the holmium scandate(121) surface (#62) was studied in band alignment in G0W0 (on r²SCAN's bands) (remark: 4f levels left out), where its E_vac − E_VBM at the G0W0 level equals 7.99 eV, its electron affinity from one-shot GW equals 0.75 eV, its G0W0 hole injection barrier from rutile TiO2 equals -0.18 eV, its G_0W_0 min(CBO, VBO) vs. rutile TiO2 equals -0.18 eV and its electron barrier height Φe from rutile-phase TiO2 for the most stable surface in G0W0 equals 4.03 eV.

the Cs2HgGeTe4(110) surface (#121) was studied in band alignment in G0W0 (on r²SCAN's bands) (remark: about 2.0 eV more on a face of like energy), where its E_vac − E_VBM at the G0W0 level equals 3.95 eV and its EA (G0W0, most stable surface) equals 2.48 eV.

Within band alignment in G0W0 (on r²SCAN's bands), the AsSe2(001) surface (#5) is found to have an E_vac − E_VBM at the G0W0 level of 5.55 eV, an electron affinity from one-shot GW of 4.33 eV, a height of the G0W0 conduction band minimum above the proton reduction level at pH 7 of -0.31 eV, a depth of the G₀W₀ valence band maximum below the water oxidation level at pH 7 of 0.30 eV and a limiting overpotential available for splitting neutral water at the most stable facet from one-shot GW of -0.31 eV.

Within band alignment in G0W0 (on r²SCAN's bands), the (110) surface of BiO2 (C2/c) is found to have an E_vac − E_VBM at the G0W0 level of 6.52 eV, an electron affinity from one-shot GW of 4.01 eV, a height of the G0W0 conduction band minimum above the proton reduction level at pH 7 of 0.02 eV, a depth of the G₀W₀ valence band maximum below the water oxidation level at pH 7 of 1.26 eV and a limiting overpotential available for splitting neutral water at the most stable facet from one-shot GW of 0.02 eV.

The (210) surface of α-CsSO2F (Pnma) was studied in band alignment in G0W0 (on r²SCAN's bands), where its E_vac − E_VBM at the G0W0 level equals 8.46 eV and its EA (G0W0, most stable surface) equals -0.03 eV.

Within G0W0@r²SCAN, with the vacuum from r²SCAN, the Ca3MgTe4(201) surface (#65) (remark: about 0.4 eV more on a face of like energy) is found to have an E_vac − E_VBM at the G0W0 level of 5.69 eV and an electron affinity from one-shot GW of 2.81 eV.

the antiperovskite Sr3GeO(100) surface (#62) was studied in band alignment in G0W0 (on r²SCAN's bands) (remark: about 0.3 eV less on a face of like energy), where its E_vac − E_VBM at the G0W0 level equals 2.40 eV and its electron affinity from one-shot GW equals 1.41 eV.

the Ga2SnTe(110) surface (#122) was studied in band alignment in G0W0 (on r²SCAN's bands), where its E_vac − E_VBM at the G0W0 level equals 5.09 eV and its EA (G0W0, most stable surface) equals 4.44 eV.

The (11-22) surface of CsTlO2 (P63/mmc) was studied in band alignment in G0W0 (on r²SCAN's bands) (remark: about 1.2 eV less on a face of like energy), where its E_vac − E_VBM at the G0W0 level equals 4.62 eV, its electron affinity from one-shot GW equals 2.40 eV, its Ev(GaAs) − Ev (G0W0, lowest-energy facet) equals -1.12 eV and its limiting energy barrier from GaAs calculated with one-shot GW equals -1.12 eV.

Within band alignment in G0W0 (on r²SCAN's bands), the (11-1) facet of Bi2O2(SO3) (#1) is found to have an E_vac − E_VBM at the G0W0 level of 7.83 eV and an EA (G0W0, most stable surface) of 4.19 eV.

Within band alignment in G0W0 (on r²SCAN's bands), the (010) surface of Cs2SiAs2 (Ibam) (remark: about 0.5 eV less on a face of like energy) is found to have an E_vac − E_VBM at the G0W0 level of 2.98 eV and an EA (G0W0, most stable surface) of 0.72 eV.

Within band alignment in G0W0 (on r²SCAN's bands), the Sr2Ga2O5(010) surface (#46) is found to have an E_vac − E_VBM at the G0W0 level of 7.69 eV and an electron affinity from one-shot GW of 3.53 eV.

The (107) surface of Ba3Sr4O7 (Immm) (atoms: as cut) was studied in band alignment in G0W0 (on r²SCAN's bands), where its E_vac − E_VBM at the G0W0 level equals 5.10 eV and its electron affinity from one-shot GW equals 0.62 eV.

Within band alignment in G0W0 (on r²SCAN's bands), the thenardite-type cadmium orthosilicate(111) surface is found to have an E_vac − E_VBM at the G0W0 level of 6.93 eV, an electron affinity from one-shot GW of 3.08 eV, a height of the G0W0 conduction band minimum above the proton reduction level at pH 7 of 0.94 eV, a depth of the G₀W₀ valence band maximum below the water oxidation level at pH 7 of 1.67 eV and a limiting overpotential available for splitting neutral water at the most stable facet from one-shot GW of 0.94 eV.

Within band alignment in G0W0 (on r²SCAN's bands), the TlLaTe4(001) surface (#125) is found to have an E_vac − E_VBM at the G0W0 level of 4.36 eV and an EA (G0W0, most stable surface) of 3.49 eV.

the ordered Sc0.5Al0.5N(110) surface (#26) was studied in band alignment in G0W0 (on r²SCAN's bands), where its E_vac − E_VBM at the G0W0 level equals 5.53 eV, its electron affinity from one-shot GW equals 1.03 eV, its height of the G0W0 conduction band minimum above the proton reduction level at pH 7 equals 3.00 eV, its depth of the G₀W₀ valence band maximum below the water oxidation level at pH 7 equals 0.27 eV and its limiting overpotential available for splitting neutral water at the most stable facet from one-shot GW equals 0.27 eV.